Simulation summary

MACE-MPA-0 (machine-learned potential) run on MgZnSnSiO6 (R3), 1 + 1 superlattice finished: G_VRH = 100.8 GPa, modulus of elasticity (Hill average) = 258.1 GPa, elastic tensor component C11 = 353.2 GPa, elastic tensor component C12 = 135.3 GPa, elastic tensor component C13 = 123.2 GPa, elastic tensor component C33 = 294.7 GPa
r2SCAN run on VMoSe4 (P-6m2) (remark: doubtful: it includes the strain energy of another functional's geometry) finished: heat of formation = -0.80 eV/atom